At the DFT (r2SCAN) level, monoclinic magnesium wolframate (biaxial ε$_{∥}$ = +0.5%, (001) plane) (remark: doubtful) shows a hole eff. mass (directional harmonic avg.) of 2.512 m0.
At the GLLB-SC level, Mg4SiGe3P2As6 (space group P1) shows a hole eff. mass (directional harmonic avg.) of 0.280 m0.
At the TASK level, Ga$_{2}$SeTe$_{2}$ (space group #44) (under uniaxial strain of +0.75% in the [100] direction) shows a hole eff. mass (directional harmonic avg.) of 0.759 m0.
According to DFT (r2SCAN), Ba2Ag2HfSe4S (space group Cm) has a hole eff. mass (directional harmonic avg.) of 0.384 m0.
According to DFT (LDA), RbPaF6 (space group Cmme) (remark: doubtful) has a hole eff. mass (directional harmonic avg.) of 5.280 m0.
At the rSCAN level, Al$_{2}$Si$_{2}$O$_{7}$ (space group #227) (cell parameters taken from Sc$_{2}$Si$_{2}$O$_{7}$) shows a hole eff. mass (directional harmonic avg.) of 1.562 m0.
At the DFT (r2SCAN) level, NaAlSiSe$_{4}$ (space group #82) (cell parameters taken from AgAlSiSe$_{4}$) (remark: doubtful) shows a hole eff. mass (directional harmonic avg.) of 1.334 m0.
At the DFT (PBEsol) level, NaF$_{2}$H (space group #166) (remark: doubtful) shows a hole eff. mass (directional harmonic avg.) of 4.591 m0.
At the DFT (PBEsol) level, Y4Ag4Se3STe4 (space group Pm) (+3.6% shear strain between [001] and [010]) shows a hole eff. mass (directional harmonic avg.) of 0.584 m0, a strain energy E$_{s}$ of 1.964 meV/atom and a shearing stress (τ) of 0.651 GPa.
According to r2SCAN+D3(BJ), C$_{4}$H$_{16}$B$_{5}$NO$_{11}$ (space group #1) (biaxial ε$_{∥}$ = -1.5%, (001) plane) (remark: doubtful) has a hole eff. mass (directional harmonic avg.) of 7.309 m0.
In the lab, unstrained ZnSiP2 (I-42d) shows a hole mass of 0.4 m_e (300 K, Hall effect). At the DFT (r2SCAN) level, chalcopyrite-type zinc silicon diphosphide (biaxial ε$_{∥}$ = -2.4%, (110) plane) shows a hole eff. mass (directional harmonic avg.) of 0.290 m0, a strain energy E$_{s}$ of 14.32 meV/atom and a mean in-plane stress σ$_{∥}$ (positive = tensile) of -5.160 GPa.
According to BEEF-vdW, Sc2In2P3F3 (space group C2) has a hole eff. mass (directional harmonic avg.) of 1.410 m0.